Calculated properties

Al$_{2}$GeSe (110) (space group I$\bar{4}$2d) (4.1 Å film) was studied in DFT (r2SCAN), where its electron affinity equals 3.70 eV.
Within hybrid DFT (HSE06), RbMgRhCl$_{6}$ (11$\bar{2}$0) (space group P312) (9.4 Å film) is found to have an electron affinity of 5.21 eV.
Fr$_{2}$MoOCl$_{5}$ (100) (space group I4mm) (10.9 Å film) was studied in hybrid DFT (HSE06), where its electron affinity equals 4.12 eV.
A sheet of Sb6STe8 (space group Cm) (2 layers) was studied in MS0 (remark: doubtful), where its electron affinity equals 4.62 eV.
Within DFT (r2SCAN), ScSe$_{2}$ (001) (space group C2/m) (5.2 Å film) is found to have an electron affinity of 4.12 eV.
Mg$_{2}$CdZn$_{2}$Te$_{5}$ (100) (space group I$\bar{4}$m2) (4.4 Å film) was studied in AM05, where its electron affinity equals 2.93 eV.
Mg$_{2}$C$_{3}$ (010) (space group C2/m) (9.3 Å film) was studied in DFT (LDA), where its electron affinity equals 2.85 eV.
CuIn$_{2}$AsSe$_{2}$ (100) (space group I$\bar{4}$m2) (8.4 Å film) was studied in DFT (r2SCAN), where its electron affinity equals 4.43 eV.
Within HISS, TiGeN$_{2}$O (010) (space group Cc) (6.0 Å film) is found to have an electron affinity of 2.84 eV.
zircon-type LuVO$_{4}$ (100) (space group I4$_{1}$/amd) (3.5 Å film) was studied in DFT (r2SCAN), where its electron affinity equals 3.73 eV.
AgGaTe$_{2}$ (11$\bar{2}$0) (space group R3m) (8.9 Å film) was studied in r2SCAN+SOC, where its electron affinity equals 4.26 eV.
A 2D form of La$_{2}$SeF$_{2}$Cl$_{2}$ (space group R$\bar{3}$m) (1 layer) was studied in rVV10, where its electron affinity equals 4.24 eV.
Within BEEF-vdW, In$_{2}$NAs (110) (space group Pmc2$_{1}$) (6.7 Å film) is found to have an electron affinity of 4.52 eV.
Within DFT (PBEsol), a (010) slab of Ga$_{3}$Al$_{2}$NP$_{4}$ (about 8 Å thick (on the ordered crystal's own axes), with As for the outermost P) is found to have an electron affinity of 4.01 eV.
The (11-20) surface of Cd2STe (space group R3m) (6.5 Å film) was studied in hybrid DFT (HSE06), where its electron affinity equals 3.68 eV.
A 2D form of Sn$_{3}$PtS$_{8}$ (space group P2/m) (2 layers) was studied in revTPSS, where its electron affinity equals 4.71 eV.
LiSrBi (100) (space group P4/nmm) (4.8 Å film) was studied in hybrid DFT (HSE06), where its electron affinity equals 2.35 eV.
Within hybrid DFT (HSE06), CdS (11$\bar{2}$0) (space group R3m) (4.1 Å film) is found to have an electron affinity of 3.45 eV. When CdS (P63mc) is measured, the electron affinity is 4.5 eV (n-type).
ZrO$_{2}$ (110) (space group Pca2$_{1}$) (7.3 Å film) was studied in HSEsol, where its electron affinity equals 1.61 eV. In the lab, ZrO2 (phase not stated) shows an electron affinity of 2.5 eV.
Within rev-vdW-DF2, a 2D form of Hf$_{2}$ZrTiSe$_{8}$ (space group P2) (1 layer) is found to have an electron affinity of 5.41 eV.
A (10$\bar{1}$1) slab of AlP$_{3}$ (about 10 Å thick, with Ga for the outermost Al) was studied in BEEF-vdW, where its electron affinity equals 4.86 eV.
A (100) slab of Fr$_{2}$SnI$_{4}$ (about 12 Å thick (on the ordered crystal's own axes), with Br for the outermost I) was studied in HISS, where its electron affinity equals 2.91 eV.
The (11-20) surface of KIrS2 (space group R3m) (16.6 Å film) was studied in DFT (PBEsol), where its electron affinity equals 2.96 eV.
Within DFT (r2SCAN), the point defect $\mathrm{S_{Br}}$ in a sheet of RhTeBr (1 in 12) (remark: doubtful) is found to have an electron affinity of 5.07 eV.
InGa$_{2}$As$_{2}$Sb (100) (space group Imm2) (6.3 Å film) was studied in DFT (LDA), where its electron affinity equals 4.66 eV.
Within optPBE-vdW, the point defect $\mathrm{Ir_{Rh}}$ in a sheet of RhSbS$_{3}$ (1 in 8) is found to have an electron affinity of 4.92 eV.
Within SG4, CaPb$_{4}$S$_{5}$ (010) (space group Immm) (8.8 Å film) is found to have an electron affinity of 3.15 eV.
Within DFT (r2SCAN), the (010) surface of Be2ZnSe3 (space group Cc) (16.9 Å film) is found to have an electron affinity of 3.14 eV.
A 2D form of HfSe$_{3}$ was studied in TM, where its electron affinity equals 4.65 eV.
The (111) surface of vacancy-ordered double perovskite Rb2ZrCl6 (space group Fm-3m) (11.7 Å film) was studied in BEEF-vdW, where its electron affinity equals 3.48 eV.
Ge$_{2}$Sb$_{2}$SeTe$_{4}$ (010) (space group Cm) (11.8 Å film) was studied in r2SCAN+rVV10, where its electron affinity equals 3.98 eV.
MgAc$_{2}$O$_{4}$ (100) (space group I4/mmm) (7.9 Å film) was studied in SOGGA, where its electron affinity equals 1.54 eV.